Task: estimate the r2SCAN meta-GGA result for Mg3TaNb2N6 [No. 12].
Answer: average distance from Ta to its 6 nearest neighbors 2.147 Å and average distance from Nb to its 6 nearest neighbors 2.176 Å

Task: estimate the r2SCAN meta-GGA result for TaMo2WN4 [Amm2].
Answer: average distance from Ta to its 6 nearest neighbors 2.195 Å